Task: estimate the r²SCAN result for a Si dangling bond (backed by two Si and one Ge, a centre of the Pb family) near the interface of Si$_{0.75}$Ge$_{0.25}$(001)/SiO$_2$ interface with Si$_{0.75}$Ge$_{0.25}$ pseudomorphically strained to Si (0.9 Å into the Si0.75Ge0.25 from interface 1, total charge +1, reaction: Si-H + H on an anion → bare Si + H2) (remark: one path at one site in one model; the reactants have a lower arrangement; a lower spin state wasn't relaxed; the same calculation in HSE06 missed its lab check).
Answer: E$_a$,fwd 0.54 eV and reaction energy 0.20 eV

Q: What does RPBE give for an N(Si)2 dangling-bond defect near the interfaces of Si$_3$N$_4$ with the polar faces of GaN (4.8 Å into the amorphous Si3N4 from interface 2, the N face, (000-1), of GaN against Si3N4, total charge 0, reaction: N• + H2 → N-H + H) (remark: one path at one site in one model; not checked against measurements)?
A: The E$_a$,fwd is 0.02 eV, the reverse reaction barrier is 0.33 eV and the reaction energy is -0.31 eV.

Task: estimate the HSE result for Si DB with Si_2O backbonding near the HfSiO$_4$/Si(001) interface (0.6 Å into the Si from interface 2, the lower (001) face of Si against HfSiO4, total charge +1, reaction: Si-H + H in a bond of the channel → bare Si + H2) (remark: one path at one site in one model; this method missed its lab check).
Answer: E$_a$,fwd 1.65 eV, reverse reaction barrier 0.88 eV and reaction energy 0.77 eV

Q: What does RPBE give for a Si dangling bond (backed by three Si, a centre of the Pb family) near the interface of Si$_4$O$_5$N$_2$ on Si(001) (0.9 Å into the Si from interface 1, total charge 0, reaction: Si-H → bare Si + H on a nearby anion) (remark: one path at one site in one model; the same calculation in HSE06 missed its lab check)?
A: The E$_a$,fwd is 1.87 eV, the reverse reaction barrier is 0.49 eV and the reaction energy is 1.38 eV.

Task: estimate the r²SCAN result for a Si dangling bond bonded to two C atoms and one N atom near the interface between nitrided SiO$_2$ and 4H-SiC(11$\bar{2}$0) (0.6 Å into the 4H-SiC from interface 1, total charge 0, reaction: Si-H → bare Si + H on a nearby anion) (remark: one path at one site in one model; the same calculation in HSE06 missed its lab check).
Answer: E$_a$,fwd 2.85 eV

Task: estimate the r²SCAN result for regular network O atom close to the interface of amorphous Al$_2$O$_3$ on amorphous InGaZnO$_4$ (2.5 Å into the amorphous InGaZnO4 from interface 2, total charge +1, reaction: O-H → H on another O, sought towards the channel's middle) (remark: one path at one site in one model; not checked against measurements).
Answer: E$_a$,fwd 0.12 eV, reverse reaction barrier 0.57 eV and reaction energy -0.45 eV

Task: estimate the HSE result for a Si dangling bond (Si₂Ge back-bonds) near the interface of HfO$_2$/SiO$_2$ with Si$_{0.75}$Ge$_{0.25}$(001) strained to the Si lattice (0.4 Å into the Si0.75Ge0.25 from interface 1, the upper (001) face of Si0.75Ge0.25 against SiO2, total charge +1, reaction: Si-H + H in a bond of the channel → bare Si + H2) (remark: one path at one site in one model; the reactants have a lower arrangement; this method missed its lab check).
Answer: E$_a$,fwd 0.83 eV and reaction energy 0.26 eV

Q: What does HSE give for a near-interface Ge dangling bond with three Ge back-bonds at GeO$_2$/Ge(001) (1.5 Å into the Ge from interface 2, total charge +1, reaction: Ge-H + H on an anion → bare Ge + H2) (remark: one path at one site in one model; the reactants have a lower arrangement; not checked against measurements)?
A: The E$_a$,fwd is 1.48 eV.

Task: estimate the HSE result for a normal In-O bond near the amorphous SiO$_2$/amorphous InGaZnO$_4$ interface (model 2) (0.2 Å into the amorphous SiO2 from interface 2, total charge 0, reaction: In-O + H2 → In-H + H-O) (remark: one path at one site in one model; may include a change elsewhere in the stack; not checked against measurements).
Answer: E$_a$,fwd 1.23 eV, reverse reaction barrier 0.30 eV and reaction energy 0.93 eV

Q: What does HSE give for an O vacancy near the interface of amorphous Al2O3 on amorphous InGaZn4O7 (1.0 Å into the amorphous InGaZn4O7 from interface 1, total charge +2, reaction: H in the O vacancy + H on a nearby anion → the vacancy + H2) (remark: one path at one site in one model; not checked against measurements)?
A: The E$_a$,fwd is 0.91 eV, the reverse reaction barrier is 0.60 eV and the reaction energy is 0.31 eV.

Q: What does r²SCAN give for V_O near the a-HfO$_2$/a-SiO$_2$ interface (1.5 Å into the amorphous SiO2 from interface 1, total charge 0, reaction: the O vacancy + H2 → 2 H on its cations) (remark: one path at one site in one model; the H2 is bound to the site; not checked against measurements)?
A: The E$_a$,fwd is 0.12 eV, the reverse reaction barrier is 0.83 eV and the reaction energy is -0.70 eV.

Task: estimate the RPBE result for a Si dangling bond (backed by three Si, a centre of the Pb family) near the interface of SiO2 on Si(001) (model 2) (1.2 Å into the Si from interface 2, total charge 0, reaction: Si-H + H2O → Si-OH + H2) (remark: one path at one site in one model; a route with other bond changes is lower; not checked against measurements).
Answer: E$_a$,fwd 1.73 eV and reverse reaction barrier 2.03 eV